r2SCAN predicts that CeCuZnP2 in P3m1 has an elongation of the equilibrium shape of 1.06, a flatness of the equilibrium shape of 1, a share of the equilibrium shape on its main form of face of 86 %, a mean surface energy of the equilibrium shape of 0.63 J/m², a formation energy of a 5 nm particle of -0.785 eV per atom and a sphericity of the equilibrium shape of 0.84. r2SCAN+rVV10 gives In4Se3S2 in C2/m (remark: with most of the surface rearranged) an elongation of the equilibrium shape of 1.32, a flatness of the equilibrium shape of 1.08, a share of the equilibrium shape on its main form of face of 29 %, a mean surface energy of the equilibrium shape of 0.352 J/m², a formation energy of a 5 nm particle of -0.573 eV per atom and a sphericity of the equilibrium shape of 0.89. r2SCAN predicts that TiRu3O8 in Immm has an elongation of the equilibrium shape of 1.15, a flatness of the equilibrium shape of 1.21, a share of the equilibrium shape on its main form of face of 36.8 %, a mean surface energy of the equilibrium shape of 1.28 J/m², a formation energy of a 5 nm particle of -1.570 eV per atom and a sphericity of the equilibrium shape of 0.89. r2SCAN gives Sr2IrO4 in I41/acd an elongation of the equilibrium shape of 1, a flatness of the equilibrium shape of 1.37, a share of the equilibrium shape on its main form of face of 42 %, a mean surface energy of the equilibrium shape of 0.906 J/m², a formation energy of a 5 nm particle of -2.083 eV per atom and a sphericity of the equilibrium shape of 0.87. r2SCAN gives monoclinic Nb6C5 in C2/m an elongation of the equilibrium shape of 1.03, a flatness of the equilibrium shape of 1.039, a share of the equilibrium shape on its main form of face of 34 %, a mean surface energy of the equilibrium shape of 1.85 J/m², a formation energy of a 5 nm particle of -0.441 eV per atom and a sphericity of the equilibrium shape of 0.81. r2SCAN+rVV10 predicts that GaSbTe2 in R-3m has an elongation of the equilibrium shape of 1, a flatness of the equilibrium shape of 1.06, a mean surface energy of the equilibrium shape of 0.396 J/m², a formation energy of a 5 nm particle of -0.041 eV per atom and a sphericity of the equilibrium shape of 0.95. r2SCAN+rVV10 gives Ca2Pt2Ga in C2/c an elongation of the equilibrium shape of 1.08, a flatness of the equilibrium shape of 1.032, a share of the equilibrium shape on its main form of face of 16 %, a mean surface energy of the equilibrium shape of 1.24 J/m², a formation energy of a 5 nm particle of -0.833 eV per atom and a sphericity of the equilibrium shape of 0.96. r2SCAN+rVV10 gives Na4Ge2Te5 in P-1 an elongation of the equilibrium shape of 1.1, a flatness of the equilibrium shape of 1.174, a share of the equilibrium shape on its main form of face of 19 %, a mean surface energy of the equilibrium shape of 0.33 J/m², a formation energy of a 5 nm particle of -0.620 eV per atom and a sphericity of the equilibrium shape of 0.91. r2SCAN gives MnPt7 in Fm-3m an elongation of the equilibrium shape of 1, a flatness of the equilibrium shape of 1, a share of the equilibrium shape on its main form of face of 65 %, a mean surface energy of the equilibrium shape of 1.793 J/m², a formation energy of a 5 nm particle of -0.053 eV per atom and a sphericity of the equilibrium shape of 0.93. r2SCAN predicts that barium holmium tantalate in I4/m has an elongation of the equilibrium shape of 1.05, a flatness of the equilibrium shape of 1, a share of the equilibrium shape on its main form of face of 26 %, a mean surface energy of the equilibrium shape of 1.25 J/m², a formation energy of a 5 nm particle of -3.349 eV per atom and a sphericity of the equilibrium shape of 0.93. r2SCAN+rVV10 gives Ac4InTe3 in Pm-3m an elongation of the equilibrium shape of 1, a flatness of the equilibrium shape of 1, a mean surface energy of the equilibrium shape of 0.622 J/m² and a formation energy of a 5 nm particle of -1.293 eV per atom. r2SCAN gives HfZr5N6 in C2/m an elongation of the equilibrium shape of 1, a flatness of the equilibrium shape of 1, a mean surface energy of the equilibrium shape of 1.58 J/m², a formation energy of a 5 nm particle of -1.755 eV per atom and a sphericity of the equilibrium shape of 0.81.